First-principles data

RhErGe in Pnma, No. 62 by r2SCAN meta-GGA → real part of the dielectric constant at a wavelength of 633 nm 5.4, imaginary dielectric function ε2(633 nm) 13
AlAg5 in Pmmn, No. 59 by r2SCAN meta-GGA → real part of the dielectric constant at a wavelength of 633 nm -15, imaginary dielectric function ε2(633 nm) 4.3